Simulation summary

HSE06 predicts that a vacancy of O next to interstitial H in α-quartz SiO2 (P3221) (net spin 1 μB at charge 0 and 0 μB at charge -1, in a metastable form at charge 0) (remark: one charge is never the lowest (negative U); such values missed their lab check) has a relaxation energy in charge state 0, from the equilibrium geometry of charge state -1 of 2.18 eV and a relaxation energy in charge state -1, from the equilibrium geometry of charge state 0 of 2.67 eV.